First-principles data

| Formula | Space group | Theory | Remark | Result | measured |
|---|---|---|---|---|---|
| MgZnAl4O8 | F-43m | MACE-MPA-0 (machine-learned potential) | - | Voigt–Reuss–Hill shear modulus 98.86 GPa; VRH-averaged elastic modulus E 253.1 GPa; highest Gamma-point phonon wavenumber of the calculated cell 726.6 1/cm; alloy formation enthalpy from the Fd-3m parent compounds MgAl2O4 and ZnAl2O4 -3.490 meV/atom; Hill-averaged Poisson ratio 0.280; polycrystalline longitudinal sound velocity 9.033 km s⁻¹ | - |
| Al5InAs2P4 | P1, no. 1 | GFN1-xTB (tight binding) | - | Voigt–Reuss–Hill shear modulus 30.23 GPa; VRH-averaged elastic modulus E 78.82 GPa; highest Gamma-point phonon wavenumber of the calculated cell 407.7 1/cm; alloy formation enthalpy from the Cm parent compounds Al5InP6 and Al5InAs6 -23.87 meV/atom | - |
| BiSbSe2Te | R3m, no. 160 | PET-OMAD-S+D3(BJ) (machine-learned potential) | - | Voigt–Reuss–Hill shear modulus 23.41 GPa; VRH-averaged elastic modulus E 60.36 GPa; C11 81.50 GPa; C12 27.05 GPa; C13 37.48 GPa; C33 63.47 GPa | - |
| HfTiSn2S8 | C2/m, no. 12 | GGA-PBEsol | - | Voigt–Reuss–Hill shear modulus 26.61 GPa; VRH-averaged elastic modulus E 65.93 GPa; highest Gamma-point phonon wavenumber of the calculated cell 337.2 1/cm; alloy formation enthalpy from the Imma parent compounds TiSnS4 and HfSnS4 1.855 meV/atom; Hill-averaged Poisson ratio 0.239; polycrystalline longitudinal sound velocity 4.154 km s⁻¹ | - |
| rock-salt ZrC | Fm-3m | SevenNet-l3i5 (machine-learned potential) | - | Voigt–Reuss–Hill shear modulus 149.8 GPa; VRH-averaged elastic modulus E 367.5 GPa; C11 457.8 GPa; C12 106.8 GPa; C44 134.8 GPa | shear modulus 178 GPa (B1, 300 K), Young's modulus 395 GPa (298 K), C11 472 GPa (single crystal, 298 K, carbon-deficient, ZrC0.89 to ZrC0.94), C12 98.7 GPa (rock salt, single crystal), C44 159.3 GPa (rock salt, single crystal) |
| Na2HF | P4/mmm, no. 123 | rev-vdW-DF2 | - | Voigt–Reuss–Hill shear modulus 26.68 GPa; VRH-averaged elastic modulus E 64.05 GPa; alloy formation enthalpy from the Fm-3m parent compounds NaF and NaH 3.874 meV/atom; Hill-averaged Poisson ratio 0.200; polycrystalline longitudinal sound velocity 5.782 km s⁻¹; polycrystalline shear wave velocity 3.540 km s⁻¹ | - |
| K2PbPCl | Cmmm, no. 65 | SevenNet-l3i5 (machine-learned potential) | doubtful: it relaxed to a cell whose proportions differ from the given one's by over 8% | Voigt–Reuss–Hill shear modulus 8.72 GPa; VRH-averaged elastic modulus E 23.23 GPa; Hill-averaged Poisson ratio 0.332; polycrystalline longitudinal sound velocity 3.216 km s⁻¹; polycrystalline shear wave velocity 1.613 km s⁻¹; Debye temperature from elastic constants 164.9 K | - |
| Ge5Si7 | Cm | DFT-LDA | - | Voigt–Reuss–Hill shear modulus 62.83 GPa; VRH-averaged elastic modulus E 152.1 GPa | - |
| RuRhCoAl3 | Amm2, no. 38 | MACE-MPA-0 (machine-learned potential) | - | Voigt–Reuss–Hill shear modulus 119.9 GPa; VRH-averaged elastic modulus E 298.4 GPa; Hill-averaged Poisson ratio 0.244; polycrystalline longitudinal sound velocity 6.952 km s⁻¹; polycrystalline shear wave velocity 4.045 km s⁻¹; Debye temperature from elastic constants 568.4 K | - |
| HfTiWVO8 | Pm | MACE-MPA-0 (machine-learned potential) | - | Voigt–Reuss–Hill shear modulus 20.47 GPa; VRH-averaged elastic modulus E 57.77 GPa; highest Gamma-point phonon wavenumber of the calculated cell 929.2 1/cm; Hill-averaged Poisson ratio 0.411; polycrystalline longitudinal sound velocity 5.646 km s⁻¹; polycrystalline shear wave velocity 2.195 km s⁻¹ | - |
| Cd2HgS2Te | P3m1, no. 156 | GGA-PBEsol | - | Voigt–Reuss–Hill shear modulus 14.70 GPa; VRH-averaged elastic modulus E 40.35 GPa; C11 76.80 GPa; C12 42.30 GPa; C13 37.56 GPa; C33 84.96 GPa | - |
| BiSbSeTe2 | R3m, no. 160 | PET-MAD-S 1.6+D3(BJ) (machine-learned potential) | - | Voigt–Reuss–Hill shear modulus 19.41 GPa; VRH-averaged elastic modulus E 48.55 GPa; C11 68.27 GPa; C12 20.34 GPa; C13 19.83 GPa; C33 42.64 GPa | - |